Computed values

## structural model 3 of SiO2 on (001)-oriented Si, Si atom (bonded to 2 O at 1.63 to 1.64 Å and 2 Si at 2.28 to 2.33 Å; 1.8 Å from the defect's centre; 0.8 Å into the Si from the interface) at a regular Si-Si bond with added H (charge +1; 1.1 Å into the Si from the interface) in a stack
r2SCAN ΔSCF on HSE06 geometries results
remark: atoms' shifts narrowly missed their lab check; one small model of the interface; the named bond stays whole, and another breaks; the frozen core made Si's shifts 12% too large in test molecules
defect-induced shift in the Si 2p binding energy of the same atom: 0.47 eV